DFT results

Q: What does r²SCAN, against HSE06's band edges give for Li on Zn's site in CuZn14Al9V8N32 [P1]?
A: The EA − EV is 0.42 eV, the min(ET − EV, EC − ET) for the deepest defect level is 0.42 eV, the acceptor-related emission peak energy is 1.94 eV and the classical carrier capture barrier ΔEb is 3.66 eV.